Computed values

[HSE06 on r²SCAN geometries] amorphous In-Ga-Zn oxide (In:Ga:Zn = 1:3:2), O atom (bonded to 1 Ga and 2 Zn; 3.64 Å from the defect) at an O vacancy holding one H (charge -1; as H on metal; the missing O was bonded to 3 Ga and 1 Zn; nearest metals Ga at 2.0 Å, Ga at 2.2 Å, Ga at 2.4 Å, Zn at 2.4 Å and Ga at 3.0 Å) (remark: such values missed their lab check; a learned potential made the glass; it may ionize in a larger cell; metals trap two of the electrons, and in HSE06 such forms are almost never as stable as charge +1; includes a lasting rearrangement of the glass): ¹⁷O quadrupolar coupling constant C_Q = 5.56 MHz
[rev-vdW-DF2//r²SCAN+rVV10] β-ZrF4(100) with one added ZrF4 unit, reaction Zr* + 4 F* + 2 Hhfac(g) → ZrF2(hfac)2(g) + 2 HF(g) at the added Zr atom (originally bonded to 6 F), 1.54 nm² cell (remark: r2SCAN+rVV10 missed its lab check on which materials etch): ΔE_rxn per atom removed (overall reaction) = 1.13 eV
[r²SCAN+rVV10] amorphous Al2O3 surface bearing 7.2 OH groups per nm², full inhibitor layer of (3-aminopropyl)triethoxysilane (bound by APTES + OH* → SiC9H22NO3* + H2O), 1.11 nm² cell, 2.7 molecules per nm² (remark: another form of the layer is likelier; one patch of a glass that a learned potential made; some protons have moved; the full layer is unfavourable at 200 °C and 100 Pa; the slab has a lower form): highest occupied level of the slab relative to vacuum = -4.42 eV, energy of the slab's lowest empty electronic level with the vacuum level at zero = -1.10 eV
[DFT-r2SCAN] non-crystalline In-Ga oxide of metal composition In:Ga = 3:1, O atom (bonded to 2 In and 1 Ga; 2.92 Å from the defect) at an O vacancy holding one H (charge +1; as H on metal; the missing O was bonded to 2 In and 2 Ga; nearest metals Ga at 2.0 Å, In at 2.1 Å, Ga at 2.3 Å, In at 2.7 Å and Ga at 3.3 Å) (remark: not checked against measurements; a learned potential made the glass; without the cell's charged background, about 0.2 eV higher per unit of positive charge; with the core hole its sign may differ): O 1s BE shift (initial state only) vs. mean O BE of the defect-free film = -0.09 eV, initial-state ΔBE(O 1s) vs. the same atom without the defect = 0.08 eV